Calculated properties

compound & space group & method & remark & relative energy vs. the Immm polymorph [meV per atom] \\
\hline
InBi & Pm-3m & PBE & doubtful: it includes the strain energy of another functional's geometry & 35.26 \\